Formula; Case; Theory; Remark; Result
amorphous In-Ga-O with In:Ga = 3:1; O atom (bonded to 2 In and 1 Ga at 1.87 to 2.24 Å), pristine structure from quench run 6; HSE06 on r2SCAN geometries; "such values missed their lab check; a learned potential made the glass"; ¹⁷O quadrupole coupling C_Q (eQV_zz/h) 4.38 MHz
amorphous In-Zn-O with In:Zn = 2:1; "O atom (bonded to 2 In and 2 Zn; 2.70 Å from the defect) at two interstitial H from a split H2 (charge 0; as one H on metal and a hydroxyl; the metals nearest to either H are Zn at 1.6 Å, Zn at 2.4 Å, In at 2.5 Å, Zn at 2.6 Å and In at 2.7 Å)"; DFT (r2SCAN); "such values missed their lab check; a learned potential made the glass"; "¹⁷O quadrupole coupling C_Q (eQV_zz/h) 3.23 MHz; electric field gradient asymmetry parameter 0.64"
non-crystalline In–Ga–Zn oxide with [In]:[Ga]:[Zn] = 3:2:1; "O atom (bonded to 2 In and 2 Zn; 3.81 Å from the defect) at an O vacancy (charge +2; the missing O was bonded to 2 In, 1 Ga and 1 Zn; nearest metals In at 2.4 Å, In at 2.5 Å, Ga at 2.6 Å, Zn at 2.9 Å and Zn at 3.0 Å)"; HSE06 on r2SCAN geometries; "such values missed their lab check; a learned potential made the glass"; ¹⁷O quadrupole coupling C_Q (eQV_zz/h) 2.39 MHz
non-crystalline In–Ga–Zn oxide with [In]:[Ga]:[Zn] = 1:2:1; "O atom (bonded to 2 In and 1 Ga; 2.84 Å from the defect) at an O vacancy (charge +2; the missing O was bonded to 1 In and 2 Ga; nearest metals Ga at 2.1 Å, Ga at 2.3 Å, In at 3.2 Å, In at 3.4 Å and Ga at 3.5 Å)"; LAK on r2SCAN geometries; "such values missed their lab check; a learned potential made the glass; the structure isn't a minimum in HSE06; includes a lasting rearrangement of the glass"; ¹⁷O quadrupole coupling C_Q (eQV_zz/h) 5.35 MHz
amorphous Ga-Zn-O with Ga:Zn = 1:1; "O atom (of a hydroxyl; neighbours Zn at 2.05 Å (which has 4 O), Ga at 2.08 Å (5 O), Zn at 2.15 Å (4 O); H at 0.978 Å; 0.98 Å from the defect) at interstitial H (charge +1; as a hydroxyl; nearest metals Zn at 2.4 Å, Ga at 2.4 Å, Zn at 2.4 Å, Ga at 2.6 Å and Zn at 3.0 Å)"; HSE06 on r2SCAN geometries; "such values missed their lab check; a learned potential made the glass"; "¹⁷O quadrupole coupling C_Q (eQV_zz/h) -5.67 MHz; electric field gradient asymmetry parameter 0.28"
amorphous Ga-Zn oxide (Ga:Zn = 1:2); O atom (bonded to 1 Ga and 3 Zn at 1.86 to 2.12 Å), defect-free, quenched sample 3; DFT (r2SCAN); "such values missed their lab check; a learned potential made the glass"; "¹⁷O quadrupole coupling C_Q (eQV_zz/h) 2.96 MHz; electric field gradient asymmetry parameter 0.74"
amorphous In-Zn oxide (In:Zn = 1:5); "O atom (bonded to 1 In and 3 Zn; 3.05 Å from the defect) at interstitial H (charge -1; as a hydroxyl; nearest metals Zn at 2.4 Å, Zn at 2.4 Å, Zn at 2.6 Å, Zn at 2.8 Å and In at 2.9 Å)"; LAK on r2SCAN geometries; "such values missed their lab check; a learned potential made the glass; it may ionize in a larger cell; metals trap two of the electrons, and in HSE06 such forms are almost never as stable as charge +1"; ¹⁷O quadrupole coupling C_Q (eQV_zz/h) -3.32 MHz
amorphous In-Ga-O with In:Ga = 2:1; "O atom (bonded to 2 In and 1 Ga; 3.20 Å from the defect) at interstitial H (charge -1; as a hydroxyl; nearest metals In at 2.6 Å, In at 2.6 Å, In at 2.8 Å, In at 2.9 Å and In at 3.3 Å)"; DFT (r2SCAN); "such values missed their lab check; a learned potential made the glass; metals trap two of the electrons, and in HSE06 such forms are almost never as stable as charge +1"; "¹⁷O quadrupole coupling C_Q (eQV_zz/h) 5.88 MHz; electric field gradient asymmetry parameter 0.49"
amorphous In-Ga oxide (In:Ga = 1:5); "O atom (bonded to 3 Ga; 1.76 Å from the defect) at interstitial H (charge -1; as a hydroxyl; nearest metals Ga at 2.3 Å, Ga at 2.5 Å, Ga at 2.6 Å, Ga at 2.7 Å and Ga at 2.7 Å)"; DFT (r2SCAN); "such values missed their lab check; a learned potential made the glass; metals trap two of the electrons, and in HSE06 such forms are almost never as stable as charge +1; includes a lasting rearrangement of the glass"; "¹⁷O quadrupole coupling C_Q (eQV_zz/h) 3.40 MHz; electric field gradient asymmetry parameter 0.32"
non-crystalline In–Ga–Zn oxide with [In]:[Ga]:[Zn] = 1:3:2; O atom (bonded to 1 In, 1 Ga and 2 Zn at 1.85 to 2.41 Å), pristine structure from quench run 8; HSE06 on r2SCAN geometries; "such values missed their lab check; a learned potential made the glass"; ¹⁷O quadrupole coupling C_Q (eQV_zz/h) -2.28 MHz
non-crystalline In–Ga–Zn oxide with [In]:[Ga]:[Zn] = 1:1:2; "O atom (bonded to 1 In and 2 Zn; 2.78 Å from the defect) at an O vacancy holding one H (charge -1; as H on metal; the missing O was bonded to 2 Ga and 1 Zn; nearest metals Ga at 1.5 Å, Ga at 1.7 Å, Zn at 2.1 Å, Zn at 3.2 Å and Zn at 3.4 Å)"; HSE06 on r2SCAN geometries; "such values missed their lab check; a learned potential made the glass; metals trap two of the electrons, and in HSE06 such forms are almost never as stable as charge +1"; ¹⁷O quadrupole coupling C_Q (eQV_zz/h) 4.10 MHz
amorphous Ga-Zn-O with Ga:Zn = 5:1; O atom (bonded to 2 Ga and 1 Zn at 1.82 to 2.06 Å) (the higher in coupling of 2 such), pristine structure from quench run 4; HSE06 on r2SCAN geometries; "such values missed their lab check; a learned potential made the glass"; ¹⁷O quadrupole coupling C_Q (eQV_zz/h) 4.68 MHz
amorphous In-Ga-Zn oxide (In:Ga:Zn = 2:1:2); "O atom (bonded to 1 In and 3 Zn; 3.99 Å from the defect) at interstitial H (charge +1; as a hydroxyl; nearest metals Zn at 2.5 Å, In at 2.7 Å, Zn at 2.7 Å, In at 2.8 Å and In at 3.5 Å)"; HSE06 on r2SCAN geometries; "such values missed their lab check; a learned potential made the glass; includes a lasting rearrangement of the glass"; ¹⁷O quadrupole coupling C_Q (eQV_zz/h) 3.01 MHz
amorphous In-Ga-Zn oxide (In:Ga:Zn = 4:1:1); "O atom (neighbours In at 2.07 Å (which has 5 O), In at 2.14 Å (4 O), In at 2.20 Å (6 O); 2.36 Å from the defect) at an O vacancy (charge +2; the missing O was bonded to 4 In; nearest metals In at 2.2 Å, In at 2.5 Å, In at 2.5 Å, In at 2.6 Å and In at 3.1 Å)"; LAK on r2SCAN geometries; "such values missed their lab check; a learned potential made the glass"; "¹⁷O quadrupole coupling C_Q (eQV_zz/h) 3.30 MHz; electric field gradient asymmetry parameter 0.51"
amorphous In-Ga-O with In:Ga = 1:1; "O atom (bonded to 2 In and 2 Ga; to 2 In and 1 Ga without the defect; 2.73 Å from the defect) at interstitial H (charge -1; as H on metal; nearest metals Ga at 1.8 Å, In at 2.1 Å, In at 2.3 Å, In at 3.0 Å and Ga at 3.3 Å)"; HSE06 on r2SCAN geometries; "such values missed their lab check; a learned potential made the glass; usually not the lowest form at this charge"; ¹⁷O quadrupole coupling C_Q (eQV_zz/h) 4.82 MHz
amorphous In-Ga-Zn oxide (In:Ga:Zn = 1:1:4); O atom (bonded to 2 In and 2 Zn at 1.92 to 2.21 Å), defect-free, quenched sample 6; DFT (r2SCAN); "such values missed their lab check; a learned potential made the glass"; "¹⁷O quadrupole coupling C_Q (eQV_zz/h) 1.97 MHz; electric field gradient asymmetry parameter 0.59"
amorphous In-Ga-O with In:Ga = 1:2; "O atom (bonded to 1 In and 2 Ga; 2.82 Å from the defect) at an O vacancy holding one H (charge +1; as H on metal; the missing O was bonded to 2 In and 1 Ga; nearest metals Ga at 1.7 Å, In at 2.1 Å, In at 2.3 Å, Ga at 3.4 Å and Ga at 3.5 Å)"; DFT (r2SCAN); "such values missed their lab check; a learned potential made the glass"; "¹⁷O quadrupole coupling C_Q (eQV_zz/h) 5.26 MHz; electric field gradient asymmetry parameter 0.16"
non-crystalline In–Ga–Zn oxide with [In]:[Ga]:[Zn] = 1:3:6; "O atom (bonded to 2 Ga and 2 Zn; 1.78 Å from the defect) at an O vacancy with one H 4.0 Å away (charge -1; as H on metal; the missing O was bonded to 2 Ga and 2 Zn; the metals nearest to the vacant site are Ga at 1.3 Å, Zn at 1.8 Å, Zn at 2.0 Å, Zn at 3.1 Å and Ga at 3.6 Å)"; HSE06 on r2SCAN geometries; "such values missed their lab check; a learned potential made the glass; metals trap two of the electrons, and in HSE06 such forms are almost never as stable as charge +1; includes a lasting rearrangement of the glass"; ¹⁷O quadrupole coupling C_Q (eQV_zz/h) 2.78 MHz
non-crystalline In–Ga–Zn oxide with [In]:[Ga]:[Zn] = 2:3:1; O atom (bonded to 1 In and 2 Ga at 1.86 to 2.08 Å), pristine structure from quench run 3; DFT (r2SCAN); "such values missed their lab check; a learned potential made the glass"; "¹⁷O quadrupole coupling C_Q (eQV_zz/h) 4.30 MHz; electric field gradient asymmetry parameter 0.46"
non-crystalline In–Ga–Zn oxide with [In]:[Ga]:[Zn] = 3:1:1; "O atom (bonded to 2 In, 1 Ga and 1 Zn; to 1 In, 1 Ga and 1 Zn without the defect; 2.50 Å from the defect) at interstitial H (charge -1; as H on metal; nearest metals Ga at 1.8 Å, In at 1.9 Å, Zn at 3.0 Å, In at 3.4 Å and In at 3.4 Å)"; LAK on r2SCAN geometries; "such values missed their lab check; a learned potential made the glass; usually not the lowest form at this charge; the sign means little, as η is near 1"; ¹⁷O quadrupole coupling C_Q (eQV_zz/h) 2.52 MHz
amorphous InGaZnO₄; "O atom (bonded to 1 In, 1 Ga and 1 Zn; 3.56 Å from the defect) at an O vacancy holding one H (charge -1; as H on metal; the missing O was bonded to 2 Ga and 1 Zn; nearest metals Ga at 1.4 Å, Zn at 1.9 Å, Ga at 2.3 Å, Ga at 3.0 Å and Zn at 3.4 Å)"; LAK on r2SCAN geometries; "such values missed their lab check; a learned potential made the glass; it may ionize in a larger cell; metals trap two of the electrons, and in HSE06 such forms are almost never as stable as charge +1"; ¹⁷O quadrupole coupling C_Q (eQV_zz/h) 4.90 MHz
non-crystalline In–Ga–Zn oxide with [In]:[Ga]:[Zn] = 1:4:1; "O atom (bonded to 2 Ga and 1 Zn; 2.94 Å from the defect) at an O vacancy holding one H (charge -1; as H on metal; the missing O was bonded to 1 In, 2 Ga and 1 Zn; nearest metals Zn at 2.1 Å, In at 2.2 Å, Ga at 2.2 Å, Ga at 2.8 Å and Zn at 3.1 Å)"; HSE06 on r2SCAN geometries; "such values missed their lab check; a learned potential made the glass; it may ionize in a larger cell; metals trap two of the electrons, and in HSE06 such forms are almost never as stable as charge +1"; ¹⁷O quadrupole coupling C_Q (eQV_zz/h) 4.97 MHz
amorphous In-Ga-Zn oxide (In:Ga:Zn = 2:2:1); "O atom (bonded to 3 In and 1 Ga; 3.87 Å from the defect) at interstitial H (charge -1; as a hydroxyl; nearest metals In at 2.6 Å, Ga at 2.7 Å, In at 2.8 Å, Ga at 2.8 Å and In at 2.8 Å)"; DFT (r2SCAN); "such values missed their lab check; a learned potential made the glass; metals trap two of the electrons, and in HSE06 such forms are almost never as stable as charge +1; includes a lasting rearrangement of the glass"; "¹⁷O quadrupole coupling C_Q (eQV_zz/h) 2.87 MHz; electric field gradient asymmetry parameter 0.78"
amorphous Ga2O3; "O atom (bonded to 3 Ga; 1.97 Å from the defect) at an O vacancy (charge +2; the missing O was bonded to 4 Ga; nearest metals Ga at 2.1 Å, Ga at 2.1 Å, Ga at 2.3 Å, Ga at 2.4 Å and Ga at 3.1 Å)"; HSE06 on r2SCAN geometries; "such values missed their lab check; a learned potential made the glass"; ¹⁷O quadrupole coupling C_Q (eQV_zz/h) 5.66 MHz